Simulation summary

Compound; Case; Theory; Remark; Result
amorphous Ga-Zn oxide (Ga:Zn = 2:1); O atom (neighbours Ga at 1.82 Å (which has 4 O), Zn at 1.88 Å (4 O), Zn at 1.97 Å (4 O)), defect-free, quenched sample 1, 1 eV broadening, energy scale calibrated to ZnO's measured peak; r2SCAN with a full core hole; "not checked against measurements; a learned potential made the glass"; "O K-edge XAS peak cross-section (1st of 3 peaks) 1.01 Mb; cross section at the 2nd of 3 maxima in the O K-edge NEXAFS 0.77 Mb; O K-edge XANES peak cross-section (peak 3 of 3) 0.51 Mb"
amorphous indium-zinc oxide (5:1 In:Zn); O atom (neighbours In at 2.05 Å (which has 5 O), In at 2.11 Å (6 O), In at 2.12 Å (6 O)), defect-free, quenched sample 1, 1 eV broadening, energy scale calibrated to ZnO's measured peak; r2SCAN with half a core hole; "not checked against measurements; a learned potential made the glass"; "O K-edge XAS peak cross-section (1st of 2 peaks) 0.88 Mb; cross section at the 2nd of 2 maxima in the O K-edge NEXAFS 1.04 Mb"
low-density a-InGaZnO4 (ρ = 5.24 g/cm³); "O atom (neighbours Ga at 1.87 Å (which has 4 O), In at 2.03 Å (5 O), In at 2.19 Å (5 O); 2.39 Å from the defect) at an O vacancy (charge +2; the missing O was bonded to 1 In and 2 Zn; nearest metals Zn at 2.2 Å, In at 2.4 Å, Zn at 3.0 Å, Ga at 3.1 Å and Ga at 3.2 Å), 1 eV broadening, energy scale calibrated to ZnO's measured peak"; r2SCAN with half a core hole; "not checked against measurements; a learned potential made the glass"; "O K-edge XAS peak cross-section (1st of 3 peaks) 0.83 Mb; cross section at the 2nd of 3 maxima in the O K-edge NEXAFS 0.97 Mb; O K-edge XANES peak cross-section (peak 3 of 3) 0.90 Mb"
amorphous gallium-zinc oxide (1:2 Ga:Zn); O atom (neighbours Ga at 1.81 Å (which has 4 O), Zn at 1.88 Å (4 O), Zn at 2.06 Å (5 O)), defect-free, quenched sample 6, rearranged to a lower form, 1 eV broadening, energy scale calibrated to ZnO's measured peak; LAK with a full core hole on r2SCAN geometries; "not checked against measurements; a learned potential made the glass"; "O K-edge XAS peak cross-section (1st of 4 peaks) 1.04 Mb; cross section at the 2nd of 4 maxima in the O K-edge NEXAFS 0.73 Mb; O K-edge XANES peak cross-section (peak 3 of 4) 0.57 Mb; cross section at the 4th of 4 maxima in the O K-edge XANES 0.45 Mb"
amorphous In-Ga oxide (In:Ga = 1:5); O atom (neighbours Ga at 1.83 Å (which has 4 O), Ga at 1.89 Å (5 O), In at 2.14 Å (5 O)), defect-free, quenched sample 4, 1 eV broadening, energy scale calibrated to ZnO's measured peak; LAK with a full core hole on r2SCAN geometries; "not checked against measurements; a learned potential made the glass"; "O K-edge XAS peak cross-section (1st of 3 peaks) 0.95 Mb; cross section at the 2nd of 3 maxima in the O K-edge NEXAFS 0.93 Mb; O K-edge XANES peak cross-section (peak 3 of 3) 0.58 Mb"
amorphous indium-gallium oxide (1:2 In:Ga); "O atom (of a hydroxyl; neighbours Ga at 1.93 Å (which has 5 O), In at 2.41 Å (7 O); H at 0.971 Å; 0.97 Å from the defect) at interstitial H (charge +1; as a hydroxyl; nearest metals Ga at 2.3 Å, In at 2.7 Å, Ga at 3.1 Å, In at 3.3 Å and Ga at 3.3 Å), 1 eV broadening, energy scale calibrated to ZnO's measured peak"; LAK with a full core hole on r2SCAN geometries; "not checked against measurements; a learned potential made the glass"; "O K-edge XAS peak cross-section (1st of 3 peaks) 1.55 Mb; cross section at the 2nd of 3 maxima in the O K-edge NEXAFS 0.88 Mb; O K-edge XANES peak cross-section (peak 3 of 3) 0.45 Mb"
amorphous gallium-zinc oxide (1:1 Ga:Zn); O atom (neighbours Ga at 1.83 Å (which has 4 O), Zn at 1.93 Å (4 O), Ga at 2.04 Å (5 O)), defect-free, quenched sample 7, 1 eV broadening, energy scale calibrated to ZnO's measured peak; r2SCAN with half a core hole; "not checked against measurements; a learned potential made the glass"; "O K-edge XAS peak cross-section (1st of 3 peaks) 1.06 Mb; cross section at the 2nd of 3 maxima in the O K-edge NEXAFS 1.11 Mb; O K-edge XANES peak cross-section (peak 3 of 3) 0.79 Mb"
a-InGaZnO (In:Ga:Zn = 1:3:2); O atom (neighbours Ga at 1.82 Å (which has 4 O), Zn at 1.94 Å (5 O), Ga at 1.97 Å (5 O)), defect-free, quenched sample 5, 1 eV broadening, energy scale calibrated to ZnO's measured peak; r2SCAN with half a core hole; "not checked against measurements; a learned potential made the glass"; "O K-edge XAS peak cross-section (1st of 3 peaks) 1.21 Mb; cross section at the 2nd of 3 maxima in the O K-edge NEXAFS 0.87 Mb; O K-edge XANES peak cross-section (peak 3 of 3) 0.56 Mb"